Calculated properties

interstitial H2O (molecular or as 2 OH) in amorphous InGaZnO4 quenched at 270 K/ps, mean over sites beside voids by DD-PBE0 (remark: a learned potential made the glass; not checked against measurements, and a related check on crystals missed) => reaction energy for dissociation of the molecule into two hydroxyls -0.71 eV